{"compound": "Cs4KH5", "system": "(11-20) film, about 9 Å thick (on the ordered crystal's own axes), with Tl for the outermost Cs", "method": "DFT-PBEsol", "computed smallest direct gap [eV]": 1.849}
{"compound": "AgGaO2", "space_group": "Pna21", "method": "AM05", "computed widest gap near the Fermi level [eV]": 0.310, "computed gap between filled and empty levels [eV]": 0.310, "expt.": "band gap 2.18 eV (β, cristobalite structure)"}